formula	functional	remark	result
P42/nmc HfO2(001) on P-3m1 Nd2O3(01-11)	r2SCAN+rVV10	-	ideal work of separation (W_sep) 2.26 J/m²; minimum interfacial distance 2.00 Å; interface dipole 1.63 eV
CuPd(110)/BaO-terminated BaZrO3(001) interface	r2SCAN+rVV10	this method failed a lab check: a work of adhesion's change between two substrates	separation work 1.07 J/m²; adhesion work (no more than twice the surface energy of the metal) 1.07 J/m²; Young contact angle θ_Y 117 degrees
tetragonal HfO2(001) with an orthorhombic MoP2(010) overlayer	r2SCAN+rVV10	this method failed a lab check: work of separation	ideal work of separation (W_sep) 0.83 J/m²
P4/nmm ZrSiS(001) on P-4m2 InGaP2(001) [zincblende (100)]	r2SCAN+rVV10	this method failed a lab check: work of separation	ideal work of separation (W_sep) 0.31 J/m²
rutile CoF2(100) with a half-Heusler YNiSb(110) overlayer	r2SCAN+rVV10	-	ideal work of separation (W_sep) 1.69 J/m²; minimum interfacial distance 2.16 Å; interface dipole -1.26 eV
tetragonal InGaAs2(112) [zincblende (110)] with a cubic Ge(110) overlayer, coincidence cell 3	r2SCAN+rVV10	-	ideal work of adhesion 1.87 J/m²; minimum distance across the interface 2.46 Å; interface dipole 0.17 eV
cubic Dy2O3(110) with a cubic CdSe(110) overlayer	r2SCAN+rVV10	-	ideal work of separation (W_sep) 0.68 J/m²; minimum interfacial distance 2.20 Å; interface dipole 1.42 eV
chalcopyrite MgGeP2(001) with a cubic KMgF3(100) overlayer	r2SCAN+rVV10	-	ideal work of separation (W_sep) 0.70 J/m²; minimum interfacial distance 1.95 Å; interface dipole -1.35 eV
Fm-3m Ag(100) on Im-3 IrAs3(100)	r2SCAN+rVV10	this method failed a lab check: work of separation	ideal work of separation (W_sep) 1.42 J/m²
cubic CdTe(110) with a hexagonal Ti5Si3(10-10) overlayer	r2SCAN+rVV10	this method failed a lab check: work of separation	ideal work of separation (W_sep) 1.70 J/m²
Nb(110) on NaCl(110) (rock salt structure)	r2SCAN+rVV10	this method failed a lab check: a work of adhesion's change between two substrates	separation work 0.71 J/m²; adhesion work (no more than twice the surface energy of the metal) 0.71 J/m²; Young contact angle θ_Y 135 degrees
monoclinic Lu2SiO5(11-1) with a tetragonal PaAs2(101) overlayer	r2SCAN+rVV10	this method failed a lab check: work of separation	ideal work of separation (W_sep) 1.35 J/m²
Mo(110) on Hf-ended SrHfO3(010) (orthorhombic perovskite structure)	r2SCAN+rVV10	this method failed a lab check: a work of adhesion's change between two substrates	separation work 1.71 J/m²; adhesion work (no more than twice the surface energy of the metal) 1.71 J/m²; Young contact angle θ_Y 120 degrees
orthorhombic MgTi2O5(001) with a tetragonal W5Si3(101) overlayer	r2SCAN+rVV10	this method failed a lab check: work of separation	ideal work of separation (W_sep) 1.97 J/m²
TiN(001)/Sc2O3(110) interface	r2SCAN+rVV10	this method failed a lab check: a work of adhesion's change between two substrates	separation work 1.60 J/m²; adhesion work (no more than twice the surface energy of the metal) 1.60 J/m²; Young contact angle θ_Y 96 degrees
P4/mmm TiAlN2(001) [rock salt (100)] on Cm AlGa3N4(010) [wurtzite (11-20)]	r2SCAN+rVV10	this method failed a lab check: work of separation	ideal work of separation (W_sep) 1.90 J/m²
monoclinic BiVO4(110) with a fluorite CaF2(111) overlayer	r2SCAN+rVV10	-	ideal work of separation (W_sep) 0.41 J/m²; minimum interfacial distance 2.40 Å; interface dipole 0.22 eV
Pd(001) on LiF(001) (rock salt structure)	r2SCAN+rVV10	this method failed a lab check: a work of adhesion's change between two substrates	separation work 0.49 J/m²; adhesion work (no more than twice the surface energy of the metal) 0.49 J/m²; Young contact angle θ_Y 140 degrees
Pt(001)/corundum-type Ga2O3(11−20) interface	r2SCAN+rVV10	this method failed a lab check: a work of adhesion's change between two substrates	separation work 1.42 J/m²; adhesion work (no more than twice the surface energy of the metal) 1.42 J/m²; Young contact angle θ_Y 116 degrees
Ag(001)/ZnO(11−20) interface	r2SCAN+rVV10	this method failed a lab check: a work of adhesion's change between two substrates	separation work 1.08 J/m²; adhesion work (no more than twice the surface energy of the metal) 1.08 J/m²; Young contact angle θ_Y 99 degrees
tetragonal BaSrTi2O6(100) [perovskite (110)] with a cubic YB6(110) overlayer	r2SCAN+rVV10	this method failed a lab check: work of separation	ideal work of separation (W_sep) 2.16 J/m²
monoclinic Y2SiO5(20-1) with an orthorhombic P(010) overlayer	r2SCAN+rVV10	-	ideal work of separation (W_sep) 0.24 J/m²; minimum interfacial distance 1.60 Å; interface dipole 1.25 eV
cubic BaMoO3(100) with a cubic AuZn(110) overlayer	r2SCAN+rVV10	-	ideal work of separation (W_sep) 1.30 J/m²; minimum interfacial distance 2.34 Å; contact potential difference (CPD) 1.66 eV
cubic MnSe(100) with a tetragonal InGaP2(001) [zincblende (100)] overlayer	r2SCAN+rVV10	-	ideal work of separation (W_sep) 1.01 J/m²; minimum interfacial distance 2.63 Å; interface dipole 0.33 eV